Simulation summary

Formula & Symmetry & Theory & Modulus of elasticity in shear [GPa] & Modulus of elasticity [GPa] & expt. \\
\hline
LuWO4 & P2/c & r2SCAN+U & 75 & 198 & - \\
TiYSbO6 & P312, trigonal & r2SCAN+rVV10 & 76 & 198 & - \\
Ir3SrB2 & P6/mmm, hexagonal & r²SCAN & 138 & 347 & - \\
Bi4NbTi4 & I4/m, tetragonal & r²SCAN & 21 & 55 & - \\
Nb4GaCu8Y3Sr8O32 & Imm2, orthorhombic & r²SCAN & 69 & 178 & - \\
CdPt2Sr2 & Immm, orthorhombic & r²SCAN & 29 & 75 & - \\
ordered ZnTe0.5S0.5 & I-42d, tetragonal & r²SCAN & 30 & 78 & - \\
IrSr2O5 & Pnma, orthorhombic & r2SCAN+rVV10 & 59 & 150 & - \\
BiHoSe3 & Pnma, orthorhombic & r2SCAN+rVV10 & 25 & 63 & - \\
GdMoC2 & Pnma & r²SCAN & 103 & 264 & - \\
GaNa6As3 & P-1, triclinic & r2SCAN+rVV10 & 18 & 44 & - \\
Pd2AgAu & R3m & r²SCAN & 45 & 122 & - \\
Hf2YN3 & C2/m, monoclinic & r²SCAN & 170 & 414 & - \\
GaCu6O8 & Fm-3m, cubic & r²SCAN & 27 & 78 & - \\
Sc4SeS3 & Cmmm & r2SCAN+rVV10 & 57 & 145 & - \\
RhCrGe & P-62m, hexagonal & r²SCAN & 71 & 186 & - \\
Mg2PbF6 & P-31m, trigonal & r2SCAN+rVV10 & 31 & 81 & - \\
YTc4P2 & Cmmm & r²SCAN & 125 & 310 & - \\
PtS & R-3m & r2SCAN+rVV10 & 35 & 91 & - \\
Bi3SbO7 & P-1, triclinic & r²SCAN & 45 & 115 & - \\
Zn8Cu4Li & I4/mmm, tetragonal & r2SCAN+rVV10 & 49 & 126 & - \\
α-TeO2 & - & r²SCAN & 20 & 52 & shear modulus = 20.42 GPa (tetragonal, 293 K, Hill average from single-crystal constants, ultrasonic pulse), Young's modulus = 45 GPa \\
Pb2B2O5 & P1 & r²SCAN & 28 & 71 & - \\
Ca5Sb3 & P63/mcm & r2SCAN+rVV10 & 29 & 70 & - \\
Sc2S & R-3m, rhombohedral & r2SCAN+rVV10 & 35 & 92 & - \\
ReNa2O3 & P63/mcm, hexagonal & r²SCAN & 36 & 90 & - \\
CrMg7Li8Rb8O16 & P1, triclinic & r²SCAN & 21 & 55 & - \\
Mn2Ca4O7 & Cmce, orthorhombic & r²SCAN & 66 & 166 & - \\
ZrPbO4 & Pnc2, orthorhombic & r²SCAN & 53 & 140 & - \\
Al3GaMn & Imma, orthorhombic & r²SCAN & 50 & 126 & - \\
CuLi & Fd-3m, cubic & r²SCAN & 19 & 51 & - \\
Sc2GeSe & R-3m, rhombohedral & r²SCAN & 51 & 125 & - \\